Computed values

Calculations on Mn$_{2}$HgTe$_{3}$ (space group I-4m2) (ferromagnetic configuration) with PBE (remark: doubtful) yield a density of states within about 0.4 eV of the Fermi energy of 0.301 states/eV per atom and a spin polarization P close to the Fermi level of -24.85 %.

Measurements on PbZrO3 (Pm-3m) find a density of 7.9826 g/cm³ (cubic perovskite, 520 K, X-ray density from lattice constant) and a = 4.161 Å (cubic perovskite, 520 K). With PBE, we obtain for cubic PZO (space group Pm-3m) a ρ of 7.835 g/cm³ and a cell parameter a of 4.187 angstrom.

Calculations on ThCr2Si2-type BaCo2As2 (space group I4/mmm) with PET-OMat-S (machine-learned potential) yield a formation energy per atom of -0.6 eV per atom.

Calculations on Zr2InN2 (space group I4/mmm) (at 2 GPa) with PBEsol yield a minimum optical phonon frequency ω$_{min}$ at the Γ point (imaginary modes negative) of 101.8 1/cm.

Calculations on AuCu$_{3}$Ge$_{4}$ (space group P2/m) (uniaxial ε_[100] = +3%, ε$_{⊥}$ = 0) with PBEsol yield a calculated band-gap energy of 0.0 eV.

Calculations on MoIrGe2 (space group P21) with PBE yield a density of states within about 0.2 eV of the Fermi energy of 0.646 states/eV per atom.

Calculations on KH$_{2}$PO$_{3}$S (space group Cm) (+1% isotropic strain within the (010) plane) with PBEsol yield a minimum optical phonon frequency ω$_{min}$ at the Γ point (imaginary modes negative) of 78.89 1/cm, a direction-averaged optical dielectric constant of 2.772 and a long-wavelength index of refraction (isotropic average) of 1.665.

With WC, we obtain for BaPbN$_{2}$C$_{2}$S$_{2}$Cl$_{2}$ (space group Pm) (-1.6% [010] uniaxial strain) (remark: doubtful) a direction-averaged hole mass m$_{h}$ (harmonic mean) of 0.929 m0.